## PbZnO2 in P4mm, two-dimensional structure, 2L
LDA results
remark: doubtful
vacuum work function: 4.4 eV

## RuN2 (100) in Pnnm, 6.1 Å thick
r²SCAN results
near-Fermi-level density of states (DOS, window half-width ≈ 0.2 eV): 0.805 states/eV per atom

## Pd2AsTe (001) in P21/c, 8.6 Å thick
r²SCAN results
γ_surf: 0.7 J m-2

## Mg2Cd3Se2Te3 (010) in Cm, 8.9 Å thick
r²SCAN results
calculated band-gap energy: 2.3 eV

## InAu2Sb (11-20) in P-6m2, 8.6 Å thick
GGA-PBEsol results
vacuum work function: 4.5 eV

## AsSBr in P21/m, two-dimensional structure, 3L
HSE06+D3 results
electron affinity χ: 4.6 eV

## CaPdCuGa2 in I-4m2
HISS results
near-Fermi-level density of states (DOS, window half-width ≈ 0.2 eV): 0.341 states/eV per atom

## TaW3S4Se4 in Cm, Sb substituting for Se (site 4 of 4), 1 in 8
vdW-DF-C09 results
near-Fermi-level density of states (DOS, window half-width ≈ 0.4 eV): 0.255 states/eV per atom

## Hf3Zr3MnSn2 in P31m, neutral Sn interstitial, 27-atom simulation cell
HSE results
near-Fermi-level density of states (DOS, window half-width ≈ 0.4 eV): 0.491 states/eV per atom

## HfMnPd6 in P4/mmm
r²SCAN results
near-Fermi-level density of states (DOS, window half-width ≈ 0.4 eV): 0.636 states/eV per atom
spin polarization near the Fermi level: 0.04 %
maximum local spin moment: 4.340 μ_B

## SnGe5 in P21/m
GGA-PBEsol results
E_form: 0.0 eV per atom

## MgScZnIn in F-43m, Au substituting for Mg, 1 in 8
r²SCAN results
substitutional energy: -0.1 eV

## TaNb2Mo3 in Cmmm
GGA-PBEsol results
min. optical phonon freq. at Γ (imag. as negative): 64.70 cm-1

## MnCu2Zn6 in C2/m
HSE12 results
remark: not the ground state
near-Fermi-level density of states (DOS, window half-width ≈ 0.2 eV): 0.227 states/eV per atom
spin polarization near the Fermi level: -23.61 %
maximum local spin moment: 4.213 μ_B

## MgIn2P2 in P63/mmc
r2SCAN+D4 results
volume: 23 Å3/atom

## BaFeO3 in Pm-3m, Co substituting for Fe, dopant: Co, 25%
r²SCAN results
near-Fermi-level density of states (DOS, window half-width ≈ 0.4 eV): 0.302 states/eV per atom
spin polarization near the Fermi level: -39.18 %
total spin magnetic moment of the cell: 14.51 μ_B
maximum local spin moment: 3.165 μ_B